Q: What does optB88-vdW//r²SCAN+rVV10 give for the reaction [C5H7O2]* + MoO2Cl2 → Cl* + [C5H7O2]MoO2Cl at a full inhibitor layer of acetylacetone (enol) (bound by Hacac + NH2* → C5H7O2* + NH3; 3.4 per nm²) on amorphous Si3N4 with 4.3 NH2 and 4.3 NH per nm² (1.16 nm² cell) (remark: not checked against measurements; a higher saddle may lie on the way; its edge-sharing tetrahedra may be unusually reactive; one patch of a glass that a learned potential made; the slab has a lower form)?
A: The apparent barrier (transition state vs. separated reactants) is 2.34 eV and the barrier height measured from the adsorbed state is 3.34 eV.

Q: What does r²SCAN+rVV10 give for the reaction O-H* + Hf(OtBu)4 → O-Hf(OtBu)3* + tBuOH (Hf(OtBu)4 = tetrakis(tert-butoxo)hafnium) at a full inhibitor layer of trimethoxy(propyl)silane (bound by Si(nPr)(OMe)3 + H* → SiC5H13O2* + CH4O; 2.8 per nm²), less one molecule per cell, on OH-terminated amorphous SiO2 (4.1 OH nm⁻²) (1.45 nm² supercell) (remark: not checked against measurements; one patch of a glass that a learned potential made; the slab has a lower form)?
A: The apparent barrier (transition state vs. separated reactants) is 0.52 eV, the reaction energy from the separated reactants to the adsorbed products is 0.23 eV and the reaction energy to the fully separated products, referenced to the separated reactants is 0.39 eV.

Task: estimate the optB88-vdW//r²SCAN+rVV10 result for the reaction [C4H9S]* + SiH2I2 → I* + [C4H9S]SiH2I* at a full inhibitor layer of butanethiol (bound by BuSH → C4H9S* + ½ H2; 6.1 per nm²) on clean copper (111) surface (1.48 nm² supercell) (remark: not checked against measurements; a higher saddle may lie on the way; an inhibitor lifts off the surface, over an unknown barrier; includes a rearrangement of the surface; the top may be a constrained point on the way into the layer).
Answer: apparent barrier (transition state vs. separated reactants) 1.92 eV

Q: What does optB88-vdW//r²SCAN+rVV10 give for the reaction O-H* + MoCl5 → O-MoCl4* + HCl at a full inhibitor layer of acetylacetone (enol) (bound by Hacac + OH* → C5H7O2* + H2O; 3.1 per nm²) on OH-terminated amorphous Ta2O5 (4.7 OH nm⁻²) (1.27 nm² supercell) (remark: not checked against measurements; one patch of a glass that a learned potential made; the slab has a lower form)?
A: The apparent barrier (transition state vs. separated reactants) is 0.05 eV, the barrier height measured from the adsorbed state is 1.22 eV, the change in transition-state energy on inhibition, inhibited minus uninhibited, most favourable site on each surface is 2.16 eV, the reaction energy from the separated reactants to the adsorbed products is -1.32 eV and the reaction energy to the fully separated products, referenced to the separated reactants is -0.81 eV.

Task: estimate the optB88-vdW//r²SCAN+rVV10 result for the reaction [C5H7O2]* + Ru(EtCp)2 → EtCp* + [C5H7O2]Ru(EtCp)* (Ru(EtCp)2 = bis(ethylcyclopentadienyl)ruthenium) at a full inhibitor layer of acetylacetone (enol) (bound by Hacac + OH* → C5H7O2* + H2O; 3.0 per nm²) on hydroxylated m-ZrO2(-111) surface (4.5 bridging OH/nm²) (1.33 nm² supercell) (remark: not checked against measurements; from a constrained structure, not a true saddle).
Answer: apparent barrier (transition state vs. separated reactants) 5.10 eV and barrier height measured from the adsorbed state 5.98 eV

Q: What does rev-vdW-DF2//r²SCAN+rVV10 give for the reaction Ru(tmm)(CO)3 → C7H5O3Ru* + H* (by C-H scission; Ru(tmm)(CO)3 = tricarbonyl(trimethylenemethane)ruthenium) at a full inhibitor layer of bis(dimethylamino)dimethylsilane (bound by SiMe2(NMe2)2 → SiC6H17N2* + ½ H2; 0.7 per nm²) on bare Co(0001) (1.47 nm² cell) (remark: not checked against measurements)?
A: The apparent barrier (transition state vs. separated reactants) is -1.71 eV, the barrier height measured from the adsorbed state is 0.46 eV, the change in transition-state energy on inhibition, inhibited minus uninhibited, most favourable site on each surface is 0.48 eV and the reaction energy from the separated reactants to the adsorbed products is -2.17 eV.

Task: estimate the rev-vdW-DF2//r²SCAN+rVV10 result for the reaction Mo(cht)(CO)3 → C10H7MoO3* + H* (by C-H scission; Mo(cht)(CO)3 = tricarbonyl(cycloheptatriene)molybdenum) at a full inhibitor layer of bis(dimethylamino)dimethylsilane (bound by SiMe2(NMe2)2 → SiC4H12N* + C2H6N*; 1.3 per nm²), less one molecule per cell, on clean tungsten (110) surface (1.48 nm² supercell) (remark: not checked against measurements).
Answer: apparent barrier (transition state vs. separated reactants) -3.98 eV, barrier height measured from the adsorbed state 0.61 eV, change in transition-state energy on inhibition, inhibited minus uninhibited, most favourable site on each surface 1.27 eV and reaction energy from the separated reactants to the adsorbed products -4.82 eV

Task: estimate the optB88-vdW//r²SCAN+rVV10 result for the reaction MoO2Cl2 → MoO2Cl* + Cl* at a full inhibitor layer of butanethiol (bound by BuSH → C4H9S* + ½ H2; 5.4 per nm²) on bare Pt(111) (1.67 nm² cell) (remark: not checked against measurements; from a constrained structure, not a true saddle; the top may be a constrained point on the way into the layer).
Answer: apparent barrier (transition state vs. separated reactants) 1.05 eV and change in transition-state energy on inhibition, inhibited minus uninhibited, most favourable site on each surface 2.16 eV

Task: estimate the r²SCAN+rVV10 result for the reaction O-H* + Si(nPr)Cl3 → O-Si(nPr)Cl2* + HCl (Si(nPr)Cl3 = trichloro(propyl)silane) on amorphous Al2O3 with 7.2 OH per nm² (1.11 nm² cell) (remark: this method missed its lab check on barriers; one patch of a glass that a learned potential made; other bonds change too; the slab has a lower form).
Answer: apparent barrier (transition state vs. separated reactants) -0.78 eV

Task: estimate the HSE06-D3(BJ)//r²SCAN+rVV10 result for the reaction O-H* + HfCp2Cl2 → O-Hf(C5H5)2Cl* + HCl (HfCp2Cl2 = dichlorobis(cyclopentadienyl)hafnium) at a full inhibitor layer of butanethiol (bound by BuSH + OH* → C4H9S* + H2O; 3.3 per nm²) on OH-terminated amorphous HfO2 (6.7 OH nm⁻²) (1.19 nm² supercell) (remark: not checked against measurements; from a constrained structure, not a true saddle; one patch of a glass that a learned potential made; the products lie above the transition state; the top may be a constrained point on the way into the layer).
Answer: apparent barrier (transition state vs. separated reactants) 0.62 eV and change in transition-state energy on inhibition, inhibited minus uninhibited, most favourable site on each surface 1.43 eV

Q: What does PBE0-D3(BJ) on r²SCAN+rVV10 geometries give for the reaction Si-O + CH3OH → Si-OCH3 + H-O of one molecule with one Si-O bond in OSG network (SiCOH) of composition Si27C18O45H54 with 1.5 silicon atoms per CH3 group (one typical bond, r = 1.62 Å, θ(Si–O–Si) = 145°, nearest neighbors of attacked Si: 4 O, of leaving O: 2 Si) (remark: barely checked against measurements; the glass is a bond-switching model; probably about 0.2 eV too low, to judge by coupled cluster on molecules)?
A: The ΔE‡ (relative to the separated gas molecule and glass) is 1.42 eV and the activation barrier ΔE‡ referenced to the molecule's most stable precursor state at the bond is 1.92 eV.

Task: estimate the optB88-vdW//r²SCAN+rVV10 result for the reaction [CHO2]* + MoO2Cl2 → Cl* + [CHO2]MoO2Cl* at a full inhibitor layer of HCOOH (bound by HCOOH → CHO2* + ½ H2; 5.6 per nm²), less one molecule per cell, on bare TiN(100) (1.78 nm² cell) (remark: not checked against measurements).
Answer: apparent barrier (transition state vs. separated reactants) -0.96 eV, barrier height measured from the adsorbed state 0.96 eV and reaction energy from the separated reactants to the adsorbed products -1.28 eV